{"formula": "Ca2MgAu", "sg": "P4/mmm, No. 123", "case": "neutral v_{Ca}, 32 atoms per supercell, pure elements as reference", "xc": "PBEsol", "ΔEf [eV]": 1.46}
{"formula": "BaCoF6", "sg": "R-3m, No. 166", "case": "neutral v_{F}, 32 atoms per supercell, pure elements as reference", "xc": "PBEsol", "remark": "doubtful", "ΔEf [eV]": 2.35}
{"formula": "Sn5C3Ge2", "sg": "P3m1, No. 156", "case": "neutral v_{Sn} (site 5 of 5), 30 atoms per supercell, pure elements as reference", "xc": "r2SCAN", "ΔEf [eV]": -0.10}
{"formula": "InGa5As3Sb3", "sg": "Pmm2, No. 25", "case": "neutral v_{Sb} (site 3 of 3), 24 atoms per supercell, pure elements as reference", "xc": "LDA", "remark": "doubtful: it includes the strain energy of another functional's geometry", "ΔEf [eV]": 2.82}